MgZnO2 (magnesium zinc oxide) (P3m1) was studied in PET-MAD-S 1.6 (machine-learned potential), where its total-energy difference E − E_Pc equals 0.35 meV atom⁻¹.
Within PBE, M'-lutetium tantalate (P2/c) (remark: doubtful: it includes the strain energy of another functional's geometry) is found to have a total-energy difference E − E_Pc of -26.97 meV atom⁻¹.
Within PW91, HfZrO4 (HZO) (P21/c) (remark: doubtful: it includes the strain energy of another functional's geometry) is found to have a total-energy difference E − E_Pc of 11.22 meV atom⁻¹.
Within SCAN, VNbO4 (vanadium niobium oxide) (Cmmm) (remark: doubtful: it includes the strain energy of another functional's geometry) is found to have a total-energy difference E − E_Pc of 36.78 meV atom⁻¹.